DFT results

Cd3Zn3S2Te4 (Cm, no. 8), +1.5% biaxial strain in the (001) plane
functional: DFT (r2SCAN)
lowest ω_opt(Γ) (< 0 if imaginary): 25.59 cm⁻¹

CoPdNi2N (P4/mmm, no. 123)
functional: DFT (r2SCAN)
lowest ω_opt(Γ) (< 0 if imaginary): 137.5 cm⁻¹

TiWPt6 (P-6m2, no. 187)
functional: DFT-PBEsol
lowest ω_opt(Γ) (< 0 if imaginary): 75.51 cm⁻¹
phonon-limited basal-plane resistivity at 300 K: 36.94 micro-ohm cm
phonon resistivity ρ_ph parallel to c at T = 300 K: 42.37 micro-ohm cm
electron-phonon coupling strength λ: 0.294
mean free path of electrons at 300 K: 6.208 nm

YFBr2 (P63/mmc)
functional: vdW-DF3-opt1
lowest ω_opt(Γ) (< 0 if imaginary): 20.59 cm⁻¹

HfTiSe2Te2 (P-3m1, no. 164), +1.5% uniaxial strain along [11-20], other dimensions held
functional: HSE06+D3(BJ)
lowest ω_opt(Γ) (< 0 if imaginary): 34.83 cm⁻¹

full-Heusler TaFe2Al, at 4 GPa
functional: DFT-PBEsol
lowest ω_opt(Γ) (< 0 if imaginary): 222.2 cm⁻¹
mean κ_lat (T = 300 K): 33.65 W/(m K)
average κ_L at 300 K (isotopically pure): 33.98 W/(m K)

InAlPSb (R3m, no. 160)
functional: DFT (r2SCAN)
lowest ω_opt(Γ) (< 0 if imaginary): 59.90 cm⁻¹
mean κ_lat (T = 300 K): 14.78 W/(m K)
lattice thermal conductivity κ_⊥ (normal to c) at 300 K: 16.16 W/(m K)
κ_ph ∥ c at 300 K: 12.02 W/(m K)
average κ_L at 300 K (isotopically pure): 14.85 W/(m K)

Ba2Ag2S2Se (C2/m, no. 12), +3% biaxial strain in the (001) plane
functional: DFT (r2SCAN)
lowest ω_opt(Γ) (< 0 if imaginary): 46.98 cm⁻¹

CaAg5 (F-43m, no. 216)
functional: MACE-MPA-0 (machine-learned potential)
lowest ω_opt(Γ) (< 0 if imaginary): 37.88 cm⁻¹

Hg3SSeTe (Cm, no. 8), on the lattice of Cd3SSeTe
functional: SevenNet-0 (machine-learned potential)
lowest ω_opt(Γ) (< 0 if imaginary): 16.82 cm⁻¹

InGaS2 (R3m)
functional: HSE06+D3(BJ)
lowest ω_opt(Γ) (< 0 if imaginary): 25.82 cm⁻¹

SnZrBr6 (R-3, no. 148)
functional: PET-OMAD-S (machine-learned potential)
lowest ω_opt(Γ) (< 0 if imaginary): 39.32 cm⁻¹

InAlBP3 (Pmn2_1, no. 31)
functional: DFT-PBEsol
lowest ω_opt(Γ) (< 0 if imaginary): 57.51 cm⁻¹
mean κ_lat (T = 300 K): 17.02 W/(m K)
average κ_L at 300 K (isotopically pure): 17.11 W/(m K)

ZrS2Br2 (C2/m, no. 12)
functional: PET-OMat-S+D3(BJ) (machine-learned potential)
lowest ω_opt(Γ) (< 0 if imaginary): 62.69 cm⁻¹

Ag2CdSiSe3Te (Cm, no. 8), -1.5% biaxial strain in the (100) plane
functional: DFT-PBEsol
lowest ω_opt(Γ) (< 0 if imaginary): 20.84 cm⁻¹

K2LiGaF6 (Fm-3m, no. 225), on the lattice of K2LiAlF6
functional: DFT-PBEsol
lowest ω_opt(Γ) (< 0 if imaginary): 95.42 cm⁻¹

Cd2Zn4Se4STe (P1, no. 1), on the lattice of Mg2Zn4Se4STe
functional: DFT-PBEsol
lowest ω_opt(Γ) (< 0 if imaginary): 40.66 cm⁻¹

MgCd4Hg3S8 (P3m1, no. 156)
functional: DFT (r2SCAN)
lowest ω_opt(Γ) (< 0 if imaginary): 16.42 cm⁻¹
mean κ_lat (T = 300 K): 2.221 W/(m K)
lattice thermal conductivity κ_⊥ (normal to c) at 300 K: 2.795 W/(m K)
κ_ph ∥ c at 300 K: 1.074 W/(m K)
average κ_L at 300 K (isotopically pure): 2.271 W/(m K)

AlB2-type ScZn2
functional: DFT-PBEsol
lowest ω_opt(Γ) (< 0 if imaginary): 115.3 cm⁻¹

HfSnPtSe6 (R3, no. 146), at 1.5 GPa
functional: r²SCAN+D3(BJ)
lowest ω_opt(Γ) (< 0 if imaginary): 22.78 cm⁻¹

RhPt2Zn (Cmmm, no. 65), -4.5% biaxial strain in the (001) plane, other dimensions held
functional: DFT (r2SCAN)
lowest ω_opt(Γ) (< 0 if imaginary): 77.85 cm⁻¹

In7P3As3Sb (R3m, no. 160)
functional: PET-MAD-S 1.6 (machine-learned potential)
remark: metallic, and in good metals electrons carry most of the heat; the lattice part leaves out scattering by electrons, so may be too high
lowest ω_opt(Γ) (< 0 if imaginary): 24.54 cm⁻¹
mean κ_lat (T = 300 K): 12.51 W/(m K)
lattice thermal conductivity κ_⊥ (normal to c) at 300 K: 13.31 W/(m K)
κ_ph ∥ c at 300 K: 10.91 W/(m K)
average κ_L at 300 K (isotopically pure): 12.54 W/(m K)

Ga3PAsSb (Cm, no. 8)
functional: SevenNet-0 (machine-learned potential)
lowest ω_opt(Γ) (< 0 if imaginary): 39.78 cm⁻¹

TiV2SiC4 (P3m1, no. 156)
functional: hybrid DFT (HSE06)
lowest ω_opt(Γ) (< 0 if imaginary): 88.23 cm⁻¹